Calculated properties

Meep, on r2SCAN with the gap of HSE06 run on beta-Li2TiO3 (C2/c) finished: flat-lens zone efficiency at λ = 633 nm = 31.3 %
Meep, on r2SCAN with the gap of HSE06 run on Ba3GeO4 (Pmn21) finished: flat-lens zone efficiency at λ = 633 nm = 28.8 %